First-principles data

When a free-standing 2D crystal of Sb2SiTe4 (R-3m, rhombohedral) (2 layers) is calculated with optPBE-vdW, the cleavage energy is 0.3 J/m².

We ran r2SCAN on Hf substituting for Ca (site 2 of 3) in breyite (CaSiO3) (P-1) (1 in 6) and found that its net spin moment of the cell is 1.999 μB.

When Ba incorporated on the La sublattice (Ba_La) in Ge2Ir2LaMg (P-3m1, trigonal) (1 in 6) is calculated with r2SCAN, the lattice constant a is 4.321 Å, the lattice constant c is 7.099 Å, the mean distance from the doped site to its 14 nearest neighbours is 3.454 Å and the change in volume per atom is 1.496 %.

We ran HSE06 on GePbRb2Se4Sn (Cm, monoclinic) and found that its mean distance from Sn to its 3 nearest neighbours is 2.741 Å and its mean distance from Ge to its 3 nearest neighbours is 2.580 Å.

We ran r2SCAN+rVV10 on Cr incorporated on the Ga sublattice (Cr_Ga) in rhombohedral GaLaO3 (R-3c, rhombohedral) (1 in 8) and found that its substitution energy is -1.0 eV.

When Al incorporated on the Ge sublattice (Al_Ge) (5-fold site) in Ge3LaNi (I4mm, tetragonal) (1 in 15) is calculated with r2SCAN+SOC (remark: doubtful: it includes the strain energy of another functional's geometry), the substitution energy is 0.0 eV.

When a neutral vacant Hg site (Va_Hg) (site 1 of 3) in Cd2Hg3STe4 (Cm, monoclinic) (30-atom cell) is calculated with HSE06, the calculated widest gap near the Fermi level is 0.286 eV and the calculated gap between filled and empty levels is 0.000 eV.

When Zr2Fe2Cu (C2/c) is calculated with PET-OMat-S (machine-learned potential), the energy of formation is -0.1 eV per atom.

When the (110) face of K2Se5 (C2/m, monoclinic) (12.3 Å film) is calculated with GW (G₀W₀@r2SCAN), the calculated smallest direct gap is 2.740 eV.

When Fe incorporated on the Al sublattice (Fe_Al) in TiSi2-type Al2Ru (1 in 32) is calculated with PBEsol, the substitution energy is 2.1 eV.

When Mg incorporated on the Cu sublattice (Mg_Cu) in Cu3NbS3Se (R3m, rhombohedral) (1 in 12) is calculated with PBEsol (remark: doubtful: the moment doesn't fit the electron count, so bands are partly filled on this k-mesh), the calculated widest gap near the Fermi level is 1.379 eV and the calculated gap between filled and empty levels is 0.000 eV.

We ran r2SCAN+SOC on the (010) face of Ag2Ba3Sn2 (C2/m, monoclinic) (12.4 Å film) (remark: doubtful: it includes the strain energy of another functional's geometry) and found that its surface energy is 0.6 J/m².